Simulation summary

DFT-r2SCAN predicts that iridium [#225] (uniaxial tension along [100] superimposed on a constant hydrostatic pressure of 8 GPa, other stress components relaxed, stress and strain relative to the hydrostatic state) (remark: past the first instability in r2SCAN) has a lowest phonon frequency (over a small supercell's wavevectors without the translations, negative if imaginary, at 12.5% tensile strain) of -1.67 THz and a lowest phonon frequency (over a small supercell's wavevectors without the translations, negative if imaginary, at 20% tensile strain) of -3.67 THz.
DFT-r2SCAN gives RuAl [Pm-3m] (in compression along [110], other stresses relaxed) (remark: run without spin, though a magnetic state lies lower at the highest stress; past the first instability in r2SCAN) a lowest phonon frequency (over a small supercell's wavevectors without the translations, negative if imaginary, at 12% compressive strain) of -2.66 THz.
DFT-r2SCAN gives Cu [Fm-3m] (under a constant hydrostatic pressure of 8 GPa, in shear on (111) along [11-2], other stresses relaxed, stress and strain counted from the hydrostatic state) a lowest phonon frequency (over a small supercell's wavevectors without the translations, negative if imaginary, at 10.5% shear strain) of 2.46 THz.
DFT-r2SCAN predicts that GaAs [F-43m] (in tension along [111], other stresses relaxed) has a lowest phonon frequency (over a small supercell's wavevectors without the translations, negative if imaginary, at 15% tensile strain) of 2.12 THz.